We ran HSE on KNdTc₂O₆ (space group R32) (remark: 4f levels left out) and found that its theoretical band gap is 2.70 eV.
When Na₂LiVO₄ (space group P-1) is calculated with r²SCAN, the theoretical band gap is 4.33 eV.
When Cu₂RuS₃ (space group C2/m) is calculated with r2SCAN+rVV10, the theoretical band gap is 0.00 eV.
When In4B (space group C2/m) is calculated with r²SCAN, the theoretical band gap is 0.00 eV.